Computed values

1. FrIn3Cl8 (No. 164): r2SCAN+rVV10 electron effective mass in the ab plane 0.42 m₀, c-axis electron effective mass 0.95 m₀
2. ScMg8 (No. 139): r²SCAN ρλ along the worst axis 17.0 ×10⁻¹⁶ Ω m²
3. Ca3CoC4 (No. 12): r²SCAN elastic modulus c44 38.3 GPa, elastic modulus c55 58.3 GPa, elastic modulus c66 22.8 GPa, elastic modulus c15 -42.6 GPa, elastic modulus c25 18.4 GPa, elastic modulus c35 14.2 GPa
4. Hf2TiIn3 (No. 65): r²SCAN ρλ along the worst axis 33.5 ×10⁻¹⁶ Ω m²
5. Rb3K2AuSb2 (No. 166), 121Sb Mössbauer resonance: r2SCAN+rVV10 δ(Sb) relative to InSb 1.10 mm/s, Mössbauer quadrupole coupling of antimony -5.57 mm/s, electric field gradient (EFG) Vzz at antimony nuclei 12.7 ×10²¹ V/m², η of the EFG at Sb 0.00
6. Nb2W5 (No. 166): r²SCAN ρλ along the worst axis 10.4 ×10⁻¹⁶ Ω m²
7. CrPd6Zn5 (Cmmm): r²SCAN closest Pd–Zn contact distance 2.60 Å, closest Cr–Pd contact distance 2.68 Å
8. LiBiIn2Cl6 (No. 14): r2SCAN+rVV10 abs(CQ) for Bi 20.1 MHz, highest Bi NQR frequency 3.31 MHz, electric field gradient (EFG) Vzz at indium nuclei -1.40 ×10²¹ V/m², η of the EFG at In 0.84, abs(CQ) for In 26.1 MHz, highest In NQR frequency 4.09 MHz